Simulation summary

orthorhombic Al4PtIrY2 (Amm2, orthorhombic) | DFT (r2SCAN) | ρλ product along the least favorable axis: 24.1 ×10⁻¹⁶ Ω m²
tetragonal Ga4CuPd3Y2 (P-4m2, tetragonal) | DFT (r2SCAN) | ρλ product along the least favorable axis: 16.4 ×10⁻¹⁶ Ω m²
monoclinic Ni2Sc2Ge (C2/c, monoclinic) | DFT (r2SCAN) | ρλ product along the least favorable axis: 26.5 ×10⁻¹⁶ Ω m²
orthorhombic FeB (Cmcm, orthorhombic) | DFT (r2SCAN) | ρλ product along the least favorable axis: 10.5 ×10⁻¹⁶ Ω m² | degree of spin polarization of the current: 11 %
orthorhombic VCeSb3 (Pbcm, orthorhombic) | r²SCAN+rVV10 | ρλ product along the least favorable axis: 214 ×10⁻¹⁶ Ω m² | degree of spin polarization of the current: -14 %
tetragonal Mn2ZrSi2 (I4/mmm, tetragonal) | DFT (r2SCAN) | ρλ product along the least favorable axis: 16.4 ×10⁻¹⁶ Ω m² | degree of spin polarization of the current: 42 %
orthorhombic AlWV2 (Ama2, orthorhombic) | DFT (r2SCAN) | ρλ product along the least favorable axis: 17.4 ×10⁻¹⁶ Ω m² | degree of spin polarization of the current: -48 %
hexagonal AlCuNiZr (P63mc, hexagonal) | DFT (r2SCAN) | ρλ product along the least favorable axis: 36.1 ×10⁻¹⁶ Ω m² | degree of spin polarization of the current: 27 %